Calculations on YLuO$_2$H$_2$ in #115 with PBEsol yield a conduction-band effective mass of 0.67 m_e.
With PBEsol, we obtain for Cd5SSe4 in R3m a conduction-band effective mass of 0.06 m_e.